| crystal | space group | system | functional | remark | total spin moment per cell [μB] | largest local magnetic moment (spin contribution) [μB] |
|---|---|---|---|---|---|---|
| Fe₂ZnO₄ | I4₁/amd | neutral antisite Fe on the Zn sublattice, 28-atom cell | optB88-vdW | doubtful: the moment doesn't fit the electron count, so bands are partly filled on this k-mesh | 5.065 | 3.770 |